DFT-HSE06 run on Mg7NiO8 (201) (P4/mmm), Mg2O2-terminated, with MgNiO2 beneath, from the bulk band edges finished: ionization potential (IP) = 5.81 eV
DFT-r2SCAN run on YCo3B2 (P6/mmm), (10-10) surface, ending in B over 2 Co and, on the other side, ending in YCo over B finished: mean E_surf = 2.61 J/m², mean direction-averaged surface stress (tensile positive) = 0.7 N/m